Simulation summary

Crystal; Symmetry; System; Functional; Remark; Formation energy [eV]
MgLa2YO; P4/mmm, tetragonal; neutral Y-on-Mg antisite, 40-atom host supercell, chemical potentials taken from the elemental phases; LDA; doubtful: it includes the strain energy of another functional's geometry; 0.30
WMo9Ge6; C2, monoclinic; neutral interstitial N, 32-atom host supercell, chemical potentials taken from the elemental phases; BEEF-vdW; doubtful: it includes the strain energy of another functional's geometry; 1.90
ScSeCl; -; neutral Se vacancy in a sheet, 36-atom host supercell, chemical potentials taken from the elemental phases; GGA-PBEsol; -; 3.73
europium hafnate pyrochlore; -; neutral Eu vacancy, 44-atom host supercell, chemical potentials taken from the elemental phases; MACE-MPA-0 (machine-learned potential); -; 10.21
Rh2CoAl4; P4/mmm, tetragonal; neutral Co-on-Rh antisite (site 2 of 2), 28-atom host supercell, chemical potentials taken from the elemental phases; MS0; doubtful: it includes the strain energy of another functional's geometry; 1.28
LaAgZn2; Fm-3m, cubic; neutral Zn vacancy, 32-atom host supercell, chemical potentials taken from the elemental phases; GGA-PBEsol; doubtful; 0.64
Ta2IrGa3; P6_3/mmc, hexagonal; neutral Ga vacancy, 36-atom host supercell, chemical potentials taken from the elemental phases; r²SCAN; -; 1.43
Ti2V5W5; P3m1, trigonal; neutral W-on-Ti antisite (14-fold site), 36-atom host supercell, chemical potentials taken from the elemental phases; rSCAN; doubtful: it includes the strain energy of another functional's geometry; -0.26